r2SCAN+D4 predicts that B3 Br15 Nb2 in P3 has a V/N of 36.4 Å3/atom.